Relaxed structures from a DFT study of Si in place of Al paired with C in place of N at the 180° domain wall on (11-20) in wurtzite AlN

They can include metastable forms and reference structures, such as a clean host or a free molecule. Learned potentials proposed many of the starting structures, and made any amorphous part.

The defect with the wall at one place (Al119CN119Si), relaxed in r2SCAN+rVV10:
240
Lattice="9.9454 0 0 0 10.7515 0 -0.0003 2.6871 23.3518" pbc="T T T"
N 2.796 2.965 0.816
Al 4.711 2.977 0.821
N 7.771 2.964 0.818
Al 9.686 2.977 0.82
N 0.31 4.741 0.815
Al 2.225 4.729 0.821
N 5.283 4.74 0.815
Al 7.198 4.728 0.821
N 2.796 8.34 0.816
N 7.77 8.339 0.817
Al 4.711 8.352 0.821
Al 9.685 8.352 0.821
N 0.31 10.117 0.815
Al 2.225 10.105 0.821
N 5.282 10.116 0.817
Al 7.197 10.103 0.823
N 2.807 0.273 2.348
Al 4.698 0.271 2.344
N 7.78 0.272 2.349
Al 9.671 0.271 2.344
N 0.321 2.057 2.347
Al 2.212 2.059 2.344
N 5.293 2.057 2.348
Al 7.185 2.058 2.344
N 2.807 5.648 2.348
Al 4.698 5.646 2.343
N 7.78 5.648 2.347
Al 9.671 5.646 2.344
N 0.321 7.433 2.348
Al 2.212 7.434 2.344
N 5.293 7.432 2.348
Al 7.184 7.434 2.344
N 2.803 2.955 3.898
Al 4.7 2.957 3.898
N 7.775 2.955 3.898
Al 9.673 2.957 3.898
N 0.316 4.75 3.899
Al 2.214 4.747 3.899
N 5.289 4.75 3.898
Al 7.187 4.747 3.897
N 2.803 8.331 3.899
Al 4.701 8.333 3.899
N 7.775 8.33 3.899
Al 9.673 8.333 3.899
N 0.316 10.125 3.899
Al 2.214 10.123 3.899
N 5.289 10.125 3.899
Al 7.187 10.122 3.899
N 0.321 2.057 5.449
N 5.293 2.057 5.448
N 2.806 5.648 5.449
N 7.78 5.647 5.446
N 0.321 7.433 5.45
N 5.293 7.432 5.449
N 2.807 11.024 5.449
N 7.78 11.023 5.448
Al 2.212 2.059 5.453
Al 7.184 2.057 5.452
Al 4.698 5.646 5.453
Al 9.671 5.646 5.455
Al 2.212 7.434 5.454
Al 7.184 7.433 5.453
Al 4.698 11.022 5.454
Al 9.671 11.022 5.454
N 2.795 2.965 6.981
Al 4.711 2.977 6.976
N 7.77 2.963 6.977
Al 9.685 2.977 6.976
N 0.308 4.742 6.985
Al 2.224 4.729 6.977
N 5.282 4.74 6.98
Al 7.197 4.727 6.971
N 2.796 8.341 6.982
N 7.77 8.339 6.981
Al 4.712 8.352 6.977
Al 9.684 8.352 6.977
N 0.31 10.117 6.983
Al 2.225 10.105 6.977
N 5.282 10.116 6.981
Al 7.198 10.102 6.975
Al 2.899 2.041 8.618
Al 7.87 2.038 8.612
N 4.813 2.052 8.611
N 9.787 2.055 8.614
Al 0.411 5.665 8.623
N 2.325 5.654 8.614
Al 5.388 5.665 8.618
N 7.304 5.651 8.602
Al 2.898 7.417 8.618
N 4.814 7.429 8.613
Al 7.87 7.416 8.618
N 9.786 7.429 8.615
Al 0.412 11.042 8.618
N 2.326 11.029 8.613
Al 5.385 11.04 8.617
N 7.301 11.026 8.61
Al 0.428 2.96 10.141
N 2.317 2.963 10.146
Al 5.398 2.961 10.138
N 7.288 2.959 10.133
Al 2.915 4.749 10.138
N 4.803 4.747 10.144
Al 7.881 4.744 10.13
Al 0.423 8.339 10.14
N 2.315 8.338 10.145
Al 5.401 8.335 10.141
N 7.29 8.335 10.144
Al 2.912 10.124 10.14
N 4.803 10.122 10.145
Al 7.883 10.12 10.139
N 9.775 10.126 10.149
N 9.776 4.745 10.161
Al 2.912 2.062 11.696
N 4.806 2.065 11.694
Al 7.877 2.062 11.686
N 9.78 2.075 11.702
Al 5.396 5.642 11.708
N 7.299 5.636 11.668
Al 0.427 5.664 11.694
N 2.312 5.654 11.688
Al 2.917 7.441 11.693
N 4.812 7.439 11.697
Al 7.867 7.434 11.707
N 9.771 7.44 11.696
Al 0.421 11.025 11.7
N 2.318 11.023 11.695
Al 5.398 11.024 11.697
N 7.296 11.024 11.685
N 7.298 2.949 13.222
N 2.311 2.952 13.249
Al 5.395 2.974 13.246
Al 2.876 4.745 13.233
N 4.748 4.75 13.241
Al 0.425 8.332 13.231
N 2.311 8.338 13.238
N 7.298 8.365 13.244
Al 2.912 10.129 13.245
N 4.806 10.129 13.247
Al 7.876 10.142 13.245
Al 0.426 2.95 13.258
Al 7.862 4.761 13.256
N 9.838 4.795 13.321
Al 5.395 8.33 13.258
N 9.779 10.119 13.255
Al 2.918 2.061 14.799
N 4.811 2.069 14.798
Al 7.867 2.083 14.799
N 9.771 2.065 14.798
Si 0.394 5.649 14.799
N 2.19 5.649 14.799
Al 5.392 5.649 14.799
C 7.286 5.65 14.798
N 4.747 7.447 14.798
Al 7.862 7.43 14.799
N 9.837 7.357 14.799
Al 2.875 7.456 14.799
Al 0.422 11.024 14.799
N 2.32 11.023 14.798
Al 5.397 11.028 14.799
N 7.293 11.037 14.798
Al 0.426 2.951 16.338
N 2.311 2.951 16.348
Al 7.862 4.761 16.34
N 9.837 4.795 16.277
Al 5.395 8.33 16.338
N 4.806 10.129 16.35
N 9.779 10.119 16.342
N 7.298 2.949 16.374
Al 5.395 2.974 16.351
Al 2.876 4.744 16.364
N 4.747 4.75 16.355
Al 0.425 8.332 16.365
N 2.311 8.338 16.359
N 7.298 8.365 16.352
Al 2.912 10.129 16.351
Al 7.876 10.141 16.351
Al 2.912 2.062 17.903
N 4.806 2.064 17.902
Al 7.877 2.062 17.913
N 9.779 2.074 17.894
Al 5.395 5.641 17.891
N 7.298 5.637 17.928
Al 0.426 5.663 17.906
N 2.311 5.654 17.909
Al 2.916 7.442 17.906
N 4.811 7.438 17.899
Al 7.866 7.435 17.892
N 9.77 7.439 17.9
Al 0.421 11.024 17.898
N 2.317 11.024 17.902
Al 5.397 11.023 17.902
N 7.295 11.025 17.911
N 9.779 4.749 19.439
Al 0.425 2.958 19.451
N 2.321 2.958 19.454
Al 5.395 2.959 19.453
N 7.293 2.955 19.466
Al 7.877 4.746 19.462
Al 2.912 4.75 19.454
N 4.806 4.751 19.454
Al 0.419 8.337 19.452
N 2.318 8.334 19.454
Al 5.397 8.334 19.45
N 7.294 8.331 19.455
Al 2.909 10.126 19.452
N 4.806 10.126 19.454
Al 7.88 10.122 19.453
N 9.779 10.13 19.451
Al 0.424 5.647 21.005
N 2.315 5.649 21.004
Al 5.399 5.647 21.008
N 7.29 5.647 21.014
Al 2.912 7.435 21.009
N 4.802 7.433 21.003
Al 7.883 7.433 21.008
N 9.775 7.433 21.001
Al 0.425 11.024 21.009
N 2.316 11.025 21.004
Al 5.398 11.022 21.009
N 7.289 11.022 21.007
Al 2.912 12.811 21.009
N 4.802 12.808 21.006
Al 7.884 12.808 21.014
N 9.776 12.81 21.002
Al 0.412 2.977 22.531
N 2.326 2.965 22.536
Al 5.384 2.976 22.532
N 7.3 2.963 22.541
Al 2.897 4.729 22.531
N 4.812 4.74 22.536
Al 7.87 4.727 22.535
N 9.786 4.741 22.532
N 2.326 8.34 22.536
N 7.3 8.339 22.537
Al 0.411 8.352 22.53
Al 5.385 8.352 22.531
Al 2.898 10.104 22.531
N 4.813 10.116 22.537
Al 7.87 10.103 22.532
N 9.786 10.116 22.535

The defect with the wall at one place (Al119CN119Si), relaxed in r2SCAN+rVV10:
240
Lattice="9.9454 0 0 0 10.7515 0 -0.0003 2.6871 23.3518" pbc="T T T"
N 2.801 2.965 0.819
Al 4.716 2.977 0.822
N 7.774 2.964 0.816
Al 9.688 2.978 0.826
N 0.316 4.743 0.823
Al 2.231 4.729 0.824
N 5.286 4.741 0.815
Al 7.202 4.728 0.819
N 2.798 8.34 0.819
N 7.775 8.341 0.81
Al 4.714 8.354 0.821
Al 9.689 8.352 0.832
N 0.315 10.117 0.823
Al 2.23 10.105 0.825
N 5.286 10.117 0.817
Al 7.203 10.104 0.824
Al 4.705 0.272 2.346
N 7.784 0.273 2.349
Al 9.673 0.275 2.348
Al 2.216 2.06 2.346
N 5.298 2.059 2.349
Al 7.19 2.058 2.345
Al 4.703 5.649 2.342
N 7.784 5.648 2.342
Al 9.673 5.648 2.35
Al 2.218 7.435 2.349
N 5.296 7.434 2.344
Al 7.188 7.434 2.334
N 2.812 0.274 2.352
N 0.326 2.062 2.356
N 2.812 5.65 2.351
N 0.327 7.434 2.372
N 2.804 2.959 3.901
Al 4.703 2.96 3.9
N 7.784 2.961 3.892
Al 9.679 2.961 3.91
N 5.292 4.75 3.895
Al 7.191 4.747 3.892
N 0.324 4.765 3.914
Al 2.221 4.753 3.904
N 2.805 8.335 3.902
Al 4.709 8.335 3.898
N 7.783 8.33 3.872
Al 9.67 8.345 3.915
N 0.323 10.127 3.904
Al 2.221 10.127 3.902
N 5.295 10.128 3.901
Al 7.195 10.124 3.909
Al 7.192 2.077 5.449
Al 4.709 5.647 5.449
N 7.784 5.63 5.433
N 5.289 7.432 5.438
Al 7.197 7.436 5.441
N 7.784 11.051 5.444
N 0.324 2.05 5.463
Al 2.222 2.063 5.455
N 5.292 2.07 5.45
N 2.806 5.649 5.454
Al 9.67 5.653 5.466
Al 2.256 7.448 5.466
N 0.335 7.488 5.537
N 2.806 11.023 5.453
Al 4.71 11.027 5.452
Al 9.67 11.011 5.45
N 2.81 2.962 7.004
Al 4.709 2.963 7.005
N 7.779 2.97 7.004
Al 9.673 2.959 7.005
N 0.323 4.753 7.004
Al 2.222 4.751 7.004
N 5.295 4.756 7.004
Al 7.195 4.765 7.004
N 2.853 8.336 7.004
Al 4.756 8.336 7.004
C 7.86 8.337 7.004
Si 9.649 8.337 7.004
N 0.335 10.032 7.004
Al 2.256 10.111 7.004
N 5.289 10.145 7.004
Al 7.197 10.142 7.004
N 0.324 2.05 8.546
Al 9.67 5.654 8.542
Al 2.256 7.448 8.541
N 0.335 7.488 8.472
Al 2.222 2.063 8.553
N 5.292 2.07 8.559
Al 7.192 2.077 8.56
N 2.806 5.649 8.555
Al 4.709 5.647 8.559
N 7.784 5.63 8.576
N 5.289 7.432 8.571
Al 7.197 7.435 8.567
N 2.806 11.023 8.555
Al 4.71 11.027 8.557
Al 9.67 11.011 8.557
N 7.784 11.051 8.565
N 2.805 2.96 10.107
Al 4.704 2.959 10.111
N 7.784 2.961 10.116
Al 9.68 2.96 10.101
N 5.292 4.749 10.113
Al 7.192 4.747 10.118
N 0.324 4.764 10.095
Al 2.222 4.754 10.107
N 2.806 8.335 10.106
Al 4.71 8.334 10.112
N 7.784 8.33 10.136
Al 9.671 8.344 10.096
N 0.323 10.126 10.104
Al 2.221 10.128 10.108
N 5.295 10.127 10.107
Al 7.196 10.124 10.102
N 0.324 7.438 11.639
N 0.322 2.066 11.655
Al 2.219 2.062 11.658
N 5.294 2.062 11.662
Al 7.193 2.059 11.659
N 2.808 5.645 11.661
Al 4.706 5.646 11.662
N 7.78 5.644 11.669
Al 9.676 5.646 11.654
Al 2.221 7.436 11.655
N 5.292 7.438 11.667
Al 7.191 7.435 11.67
N 2.808 11.021 11.659
Al 4.708 11.022 11.658
N 7.78 11.02 11.662
Al 9.676 11.024 11.656
N 2.812 2.961 13.21
Al 4.703 2.959 13.216
N 7.785 2.959 13.213
Al 9.675 2.96 13.213
N 0.326 4.747 13.206
Al 2.216 4.747 13.214
N 5.298 4.745 13.213
Al 7.189 4.745 13.22
N 2.81 8.336 13.208
Al 4.702 8.335 13.218
N 7.787 8.336 13.219
Al 9.676 8.334 13.206
N 0.325 10.121 13.205
Al 2.216 10.123 13.214
N 5.298 10.121 13.211
Al 7.19 10.121 13.215
Al 2.23 2.04 14.736
Al 7.203 2.039 14.738
N 0.315 2.053 14.74
N 5.287 2.053 14.743
N 2.801 5.652 14.742
Al 4.716 5.665 14.739
N 7.774 5.652 14.746
Al 9.689 5.664 14.735
N 0.316 7.428 14.735
Al 2.23 7.416 14.736
N 5.287 7.429 14.745
Al 7.203 7.416 14.741
N 2.8 11.027 14.742
Al 4.716 11.04 14.738
N 7.774 11.028 14.743
Al 9.689 11.04 14.735
Al 0.416 2.976 16.378
N 2.332 2.963 16.373
Al 5.389 2.976 16.379
N 7.304 2.964 16.375
Al 2.902 4.727 16.379
N 4.817 4.74 16.375
Al 7.876 4.727 16.38
N 9.792 4.74 16.372
N 2.331 8.339 16.372
N 7.304 8.34 16.376
Al 0.416 8.351 16.375
Al 5.389 8.353 16.38
Al 2.902 10.103 16.378
N 4.817 10.116 16.374
Al 7.876 10.104 16.378
N 9.792 10.116 16.372
Al 0.43 5.645 17.901
N 2.321 5.647 17.906
Al 5.402 5.646 17.902
N 7.294 5.647 17.907
Al 2.916 7.433 17.901
N 4.806 7.432 17.906
Al 7.889 7.433 17.902
N 9.78 7.432 17.904
Al 0.43 11.021 17.901
N 2.321 11.023 17.906
Al 5.403 11.022 17.901
N 7.294 11.023 17.905
Al 2.916 12.809 17.901
N 4.807 12.808 17.906
Al 7.889 12.809 17.902
N 9.78 12.808 17.906
Al 0.427 2.956 19.457
N 2.325 2.954 19.456
Al 5.4 2.957 19.456
N 7.298 2.954 19.456
Al 2.914 4.747 19.456
N 4.812 4.749 19.456
Al 7.887 4.747 19.457
N 9.784 4.749 19.456
Al 0.427 8.332 19.456
N 2.325 8.33 19.456
Al 5.4 8.333 19.456
N 7.298 8.33 19.456
Al 2.914 10.123 19.456
N 4.812 10.125 19.456
Al 7.886 10.122 19.456
N 9.784 10.125 19.457
Al 0.43 5.645 21.012
N 2.321 5.647 21.007
Al 5.402 5.646 21.011
N 7.294 5.647 21.006
Al 2.916 7.433 21.011
N 4.807 7.432 21.006
Al 7.889 7.433 21.01
N 9.78 7.432 21.007
Al 0.43 11.021 21.013
N 2.321 11.023 21.006
Al 5.403 11.022 21.011
N 7.294 11.023 21.005
Al 2.916 12.809 21.012
N 4.807 12.808 21.006
Al 7.889 12.809 21.011
N 9.78 12.807 21.008
Al 0.416 2.975 22.536
N 2.331 2.963 22.54
Al 5.389 2.977 22.533
N 7.304 2.964 22.538
Al 2.902 4.727 22.534
N 4.817 4.74 22.538
Al 7.876 4.727 22.534
N 9.792 4.74 22.541
N 2.332 8.338 22.539
N 7.304 8.341 22.536
Al 0.417 8.351 22.535
Al 5.388 8.353 22.532
Al 2.901 10.103 22.534
N 4.816 10.117 22.537
Al 7.879 10.104 22.531
N 9.795 10.116 22.544

The defect with the wall at one place (Al119CN119Si), relaxed in r2SCAN+rVV10:
240
Lattice="9.9454 0 0 0 10.7515 0 -0.0003 2.6871 23.3518" pbc="T T T"
N 2.795 2.963 0.816
Al 4.711 2.976 0.821
N 7.769 2.963 0.816
Al 9.684 2.975 0.821
N 0.31 4.739 0.816
Al 2.225 4.727 0.821
N 5.282 4.74 0.816
Al 7.197 4.726 0.821
N 2.795 8.339 0.816
N 7.769 8.339 0.815
Al 4.711 8.352 0.82
Al 9.684 8.351 0.82
N 0.31 10.116 0.816
Al 2.225 10.103 0.821
N 5.282 10.116 0.815
Al 7.197 10.102 0.819
N 2.806 0.272 2.348
Al 4.697 0.27 2.343
N 7.779 0.271 2.344
Al 9.67 0.269 2.345
N 0.32 2.056 2.349
Al 2.211 2.058 2.344
N 5.293 2.056 2.348
Al 7.184 2.057 2.343
N 2.806 5.647 2.349
Al 4.697 5.645 2.343
N 7.779 5.646 2.347
Al 9.67 5.645 2.344
N 0.32 7.432 2.348
Al 2.211 7.433 2.344
N 5.292 7.431 2.347
Al 7.183 7.432 2.341
N 2.801 2.955 3.899
Al 4.699 2.956 3.898
N 7.775 2.953 3.897
Al 9.672 2.956 3.9
N 0.316 4.749 3.899
Al 2.213 4.747 3.899
N 5.288 4.748 3.898
Al 7.186 4.745 3.897
N 2.802 8.331 3.898
Al 4.699 8.332 3.897
N 7.774 8.329 3.894
Al 9.672 8.332 3.898
N 0.316 10.125 3.902
Al 2.213 10.123 3.899
N 5.287 10.125 3.897
Al 7.185 10.121 3.893
N 5.292 2.055 5.447
N 7.779 5.645 5.445
N 0.321 7.433 5.449
N 5.291 7.432 5.448
Al 7.182 7.43 5.447
N 7.78 11.022 5.438
N 0.32 2.058 5.454
Al 2.212 2.06 5.456
Al 7.183 2.055 5.452
N 2.805 5.648 5.45
Al 4.697 5.645 5.454
Al 9.67 5.646 5.453
Al 2.212 7.434 5.454
N 2.804 11.024 5.45
Al 4.697 11.021 5.454
Al 9.668 11.023 5.456
N 2.801 2.966 6.982
Al 4.719 2.976 6.977
N 7.764 2.961 6.981
Al 9.674 2.979 6.977
N 0.306 4.743 6.986
Al 2.224 4.729 6.978
N 5.283 4.742 6.981
Al 7.197 4.726 6.973
N 2.793 8.342 6.983
N 7.771 8.336 6.968
Al 4.71 8.353 6.976
Al 9.682 8.353 6.973
N 0.303 10.118 6.995
Al 2.223 10.106 6.977
N 5.28 10.115 6.98
Al 7.196 10.099 6.961
Al 2.912 2.043 8.616
Al 7.856 2.039 8.627
N 4.825 2.051 8.613
N 9.775 2.058 8.616
Al 0.409 5.67 8.621
N 2.322 5.655 8.614
Al 5.39 5.667 8.617
N 7.306 5.655 8.602
Al 2.9 7.416 8.618
N 4.812 7.43 8.613
Al 7.866 7.418 8.606
N 9.787 7.445 8.619
N 2.315 11.041 8.609
Al 5.396 11.033 8.627
N 7.321 11.014 8.581
Al 0.413 11.06 8.616
Al 0.431 2.96 10.124
N 2.31 2.966 10.135
N 7.294 2.991 10.142
N 4.804 4.748 10.144
Al 2.916 4.751 10.138
Al 7.88 4.762 10.139
N 2.309 8.331 10.148
N 7.295 8.328 10.12
Al 5.399 8.351 10.138
Al 2.882 10.118 10.124
N 4.748 10.121 10.136
Al 5.399 2.956 10.151
N 9.776 4.74 10.153
Al 0.431 8.329 10.152
Al 7.87 10.133 10.151
N 9.836 10.167 10.221
N 9.84 1.982 11.694
Al 2.877 2.08 11.696
N 4.748 2.071 11.694
Al 7.863 2.054 11.696
Al 0.423 5.649 11.696
N 2.321 5.646 11.694
Al 5.398 5.652 11.695
N 7.294 5.66 11.693
Al 2.919 7.436 11.696
N 4.812 7.445 11.694
N 9.772 7.441 11.694
Al 7.868 7.457 11.696
Si 0.397 11.026 11.697
N 2.192 11.024 11.694
Al 5.393 11.025 11.696
C 7.287 11.025 11.693
Al 5.396 2.954 13.233
N 7.299 2.989 13.248
N 9.78 4.743 13.238
Al 2.913 4.753 13.247
N 4.807 4.752 13.245
Al 7.877 4.765 13.246
Al 0.427 8.326 13.234
N 2.312 8.327 13.244
Al 5.396 8.349 13.246
Al 7.862 10.136 13.236
N 9.838 10.171 13.173
Al 0.426 2.956 13.261
N 2.312 2.962 13.256
N 7.299 8.324 13.27
Al 2.877 10.12 13.26
N 4.748 10.125 13.251
Al 2.917 2.065 14.801
N 4.812 2.062 14.795
Al 7.867 2.058 14.788
N 9.771 2.063 14.797
Al 0.422 5.648 14.794
N 2.318 5.647 14.798
Al 5.398 5.647 14.797
N 7.296 5.649 14.806
Al 2.913 7.437 14.799
N 4.807 7.439 14.798
Al 7.878 7.438 14.809
N 9.78 7.45 14.79
Al 0.427 11.039 14.802
N 2.312 11.03 14.805
Al 5.396 11.016 14.787
N 7.299 11.012 14.824
Al 0.42 2.96 16.35
N 2.319 2.958 16.35
Al 5.398 2.957 16.348
N 4.807 4.749 16.349
Al 2.909 4.75 16.349
N 9.78 4.753 16.346
Al 0.426 8.333 16.349
N 2.321 8.334 16.349
N 4.807 10.126 16.349
N 9.78 10.123 16.335
N 7.294 2.956 16.35
Al 7.88 4.747 16.351
Al 5.395 8.333 16.351
N 7.293 8.331 16.361
Al 2.912 10.126 16.351
Al 7.878 10.122 16.36
Al 2.909 2.061 17.902
N 4.806 2.061 17.9
Al 7.88 2.059 17.901
N 9.779 2.06 17.899
Al 0.422 5.644 17.902
N 2.32 5.645 17.902
Al 5.395 5.644 17.902
N 7.293 5.642 17.904
Al 2.909 7.437 17.902
N 4.806 7.436 17.903
Al 7.88 7.434 17.907
N 9.78 7.437 17.9
Al 0.422 11.019 17.898
N 2.319 11.02 17.901
Al 5.396 11.02 17.901
N 7.294 11.019 17.911
Al 0.422 2.956 19.451
N 2.32 2.955 19.454
Al 5.395 2.956 19.451
N 7.293 2.954 19.455
Al 2.909 4.747 19.452
N 4.806 4.748 19.454
Al 7.881 4.746 19.453
N 9.78 4.748 19.453
Al 0.423 8.332 19.452
N 2.32 8.331 19.454
Al 5.395 8.332 19.453
N 7.293 8.33 19.458
Al 2.909 10.123 19.452
N 4.806 10.124 19.454
Al 7.881 10.122 19.456
N 9.78 10.124 19.451
Al 0.425 5.645 21.009
N 2.316 5.647 21.004
Al 5.398 5.645 21.009
N 7.289 5.646 21.005
Al 2.912 7.433 21.009
N 4.802 7.431 21.004
Al 7.884 7.432 21.011
N 9.775 7.431 21.004
Al 0.425 11.021 21.007
N 2.316 11.023 21.004
Al 5.398 11.021 21.009
N 7.289 11.022 21.007
Al 2.911 12.809 21.009
N 4.802 12.807 21.003
Al 7.884 12.808 21.009
N 9.775 12.807 21.003
Al 0.411 2.975 22.531
N 2.326 2.963 22.536
Al 5.384 2.975 22.53
N 7.299 2.963 22.535
Al 2.897 4.727 22.531
N 4.812 4.739 22.536
Al 7.87 4.726 22.531
N 9.786 4.739 22.536
N 2.326 8.338 22.537
N 7.299 8.338 22.537
Al 0.411 8.351 22.531
Al 5.384 8.351 22.531
Al 2.897 10.103 22.531
N 4.812 10.115 22.536
Al 7.871 10.102 22.532
N 9.786 10.115 22.535

The defect with the wall at one place (Al119CN119Si), relaxed in r2SCAN+rVV10:
240
Lattice="9.9454 0 0 0 10.7515 0 -0.0003 2.6871 23.3518" pbc="T T T"
N 2.796 2.963 0.816
Al 4.712 2.975 0.822
N 7.769 2.963 0.816
Al 9.685 2.976 0.821
N 0.31 4.74 0.816
Al 2.226 4.728 0.821
N 5.282 4.74 0.816
Al 7.198 4.726 0.821
N 2.796 8.339 0.815
N 7.77 8.339 0.815
Al 4.711 8.352 0.821
Al 9.685 8.351 0.82
N 0.31 10.116 0.816
Al 2.226 10.104 0.82
N 5.283 10.116 0.816
Al 7.198 10.102 0.82
N 2.807 0.272 2.348
Al 4.698 0.27 2.344
N 7.78 0.271 2.346
Al 9.671 0.27 2.343
N 0.321 2.056 2.348
Al 2.212 2.058 2.343
N 5.294 2.056 2.349
Al 7.185 2.056 2.343
N 2.807 5.647 2.348
Al 4.698 5.645 2.343
N 7.78 5.646 2.348
Al 9.671 5.646 2.343
N 0.321 7.432 2.348
Al 2.212 7.433 2.343
N 5.293 7.431 2.348
Al 7.184 7.432 2.341
N 2.803 2.956 3.897
Al 4.702 2.955 3.902
N 7.776 2.954 3.898
Al 9.674 2.955 3.9
N 0.317 4.748 3.898
Al 2.215 4.748 3.9
N 5.289 4.748 3.898
Al 7.187 4.745 3.9
N 2.803 8.332 3.897
Al 4.7 8.331 3.9
N 7.776 8.329 3.894
Al 9.673 8.332 3.899
N 0.317 10.124 3.9
Al 2.215 10.124 3.899
N 5.289 10.123 3.899
Al 7.187 10.122 3.897
Al 2.217 2.061 5.449
Al 4.702 5.643 5.45
N 7.775 5.64 5.45
Al 9.673 5.645 5.448
Al 2.216 7.436 5.448
Al 7.185 7.432 5.443
N 2.804 11.02 5.45
N 7.775 11.018 5.445
N 0.318 2.061 5.453
N 5.29 2.06 5.453
Al 7.187 2.058 5.45
N 2.803 5.644 5.451
N 0.317 7.436 5.451
N 5.287 7.436 5.451
Al 4.703 11.019 5.452
Al 9.672 11.02 5.45
N 2.812 2.964 6.999
Al 4.706 2.954 7.013
N 7.777 2.955 7.004
Al 9.665 2.964 7.002
N 0.322 4.749 7.003
Al 2.214 4.749 7.005
N 5.293 4.743 7.003
Al 7.184 4.741 7.007
N 2.806 8.337 7.002
Al 4.698 8.335 7.008
N 7.777 8.333 6.988
Al 9.665 8.335 7.001
N 0.324 10.118 7.007
Al 2.211 10.122 7
N 5.292 10.123 7.009
Al 7.188 10.12 7.001
N 5.289 2.041 8.541
Al 7.209 2.028 8.544
N 0.309 2.063 8.529
Al 2.224 2.051 8.521
N 2.792 5.656 8.534
Al 4.712 5.666 8.53
N 7.774 5.654 8.524
Al 9.682 5.668 8.529
N 0.3 7.442 8.539
Al 2.221 7.419 8.529
N 5.28 7.43 8.533
Al 7.196 7.413 8.515
N 2.772 11.036 8.528
Al 4.693 11.035 8.541
N 7.809 11.015 8.511
Al 9.7 11.054 8.525
N 7.319 8.332 10.133
Al 0.412 2.979 10.156
N 2.314 2.973 10.158
Al 5.388 2.97 10.179
N 7.31 2.993 10.159
Al 2.901 4.732 10.17
N 4.813 4.74 10.164
Al 7.863 4.747 10.168
N 9.782 4.738 10.172
Al 0.408 8.35 10.181
N 2.308 8.334 10.171
Al 5.392 8.369 10.168
Al 2.853 10.1 10.156
N 4.739 10.105 10.17
Al 7.854 10.119 10.174
N 9.853 10.173 10.229
N 9.831 1.98 11.695
Al 2.88 2.079 11.691
N 4.745 2.066 11.695
Al 7.865 2.053 11.691
Al 0.425 5.652 11.691
N 2.316 5.652 11.697
Al 5.399 5.652 11.691
N 7.288 5.665 11.696
Al 2.921 7.435 11.69
N 4.809 7.44 11.694
N 9.766 7.439 11.697
Al 7.87 7.455 11.692
Si 0.398 11.03 11.692
N 2.188 11.031 11.697
Al 5.391 11.024 11.689
C 7.279 11.029 11.693
Al 5.396 2.953 13.235
N 7.299 2.988 13.248
N 9.779 4.745 13.237
Al 2.912 4.753 13.249
N 4.806 4.752 13.245
Al 7.876 4.765 13.248
Al 0.427 8.328 13.236
N 2.312 8.327 13.243
Al 5.395 8.349 13.248
Al 7.86 10.136 13.234
N 9.837 10.173 13.17
Al 0.425 2.958 13.263
N 2.311 2.962 13.255
N 7.298 8.323 13.268
Al 2.878 10.12 13.262
N 4.748 10.125 13.252
Al 2.916 2.066 14.8
N 4.811 2.062 14.795
Al 7.867 2.059 14.787
N 9.77 2.064 14.796
Al 0.421 5.649 14.793
N 2.317 5.648 14.798
Al 5.397 5.647 14.796
N 7.295 5.649 14.806
Al 2.912 7.438 14.798
N 4.806 7.438 14.797
Al 7.877 7.439 14.807
N 9.779 7.451 14.79
Al 0.425 11.039 14.8
N 2.311 11.03 14.805
Al 5.395 11.016 14.786
N 7.298 11.012 14.822
Al 0.419 2.96 16.35
N 2.318 2.958 16.349
Al 5.397 2.957 16.348
N 4.806 4.749 16.349
Al 2.909 4.75 16.349
N 9.779 4.753 16.346
Al 0.425 8.333 16.349
N 2.321 8.334 16.349
N 4.806 10.126 16.349
N 9.779 10.124 16.334
N 7.293 2.956 16.35
Al 7.879 4.747 16.351
Al 5.394 8.333 16.351
N 7.292 8.331 16.361
Al 2.912 10.126 16.351
Al 7.877 10.122 16.359
Al 2.908 2.062 17.902
N 4.806 2.061 17.9
Al 7.879 2.06 17.901
N 9.779 2.06 17.899
Al 0.422 5.645 17.901
N 2.32 5.645 17.902
Al 5.395 5.644 17.902
N 7.293 5.643 17.904
Al 2.909 7.437 17.902
N 4.806 7.436 17.903
Al 7.88 7.434 17.907
N 9.78 7.437 17.899
Al 0.421 11.02 17.897
N 2.318 11.021 17.901
Al 5.396 11.02 17.901
N 7.294 11.019 17.91
Al 0.422 2.956 19.451
N 2.32 2.955 19.454
Al 5.395 2.956 19.451
N 7.293 2.954 19.455
Al 2.909 4.748 19.452
N 4.806 4.748 19.454
Al 7.881 4.746 19.453
N 9.779 4.748 19.453
Al 0.423 8.332 19.452
N 2.32 8.331 19.454
Al 5.395 8.332 19.453
N 7.293 8.33 19.458
Al 2.909 10.123 19.452
N 4.806 10.124 19.454
Al 7.881 10.122 19.456
N 9.78 10.124 19.45
Al 0.425 5.645 21.009
N 2.316 5.647 21.004
Al 5.398 5.646 21.009
N 7.289 5.646 21.005
Al 2.912 7.433 21.009
N 4.802 7.431 21.005
Al 7.884 7.432 21.011
N 9.775 7.431 21.003
Al 0.425 11.021 21.007
N 2.316 11.023 21.004
Al 5.398 11.021 21.009
N 7.289 11.022 21.007
Al 2.912 12.809 21.008
N 4.803 12.807 21.004
Al 7.884 12.808 21.009
N 9.775 12.807 21.003
Al 0.412 2.975 22.531
N 2.327 2.963 22.536
Al 5.384 2.975 22.531
N 7.3 2.962 22.536
Al 2.898 4.727 22.531
N 4.813 4.739 22.537
Al 7.871 4.726 22.532
N 9.786 4.739 22.536
N 2.327 8.339 22.536
N 7.3 8.338 22.538
Al 0.412 8.351 22.531
Al 5.384 8.351 22.532
Al 2.898 10.103 22.531
N 4.813 10.115 22.536
Al 7.871 10.102 22.532
N 9.786 10.115 22.535
